Calculated properties

missing O atom near the interface of amorphous Al$_2$O$_3$ with amorphous InGa$_3$Zn$_2$O$_8$, 0.7 Å into the a-Al$_2$O$_3$ from interface 1 / HSE06 hybrid DFT (remark: one site in one model; one charge is only metastable; this method missed its lab check) / transition level above valence band of amorphous InGa3Zn2O8 (+1/0) 3.11 eV